DFT results

ordered Ba0.5Sr0.5Sb (P-62m, no. 189) / r2SCAN+rVV10 / shear modulus 17.8 GPa / Young's modulus 45.5 GPa / Poisson ratio 0.28 / density 4.86 g/cm³ / hydrostatic bulk modulus 33.7 GPa / universal anisotropy index 0.20
Co3FeSi4 (R3, no. 146) / DFT (r2SCAN) / shear modulus 137 GPa / Young's modulus 341 GPa / Poisson ratio 0.24 / density 6.71 g/cm³ / hydrostatic bulk modulus 222 GPa / universal anisotropy index 0.02
AlCa2SbO6 (P21/c, no. 14) / DFT (r2SCAN) / shear modulus 106 GPa / Young's modulus 267 GPa / Poisson ratio 0.26 / density 4.90 g/cm³ / hydrostatic bulk modulus 183 GPa / universal anisotropy index 0.14
LaYAs2 (R-3m) / r2SCAN+rVV10 / shear modulus 50.0 GPa / Young's modulus 123 GPa / Poisson ratio 0.23 / density 5.83 g/cm³ / hydrostatic bulk modulus 77.1 GPa / universal anisotropy index 0.67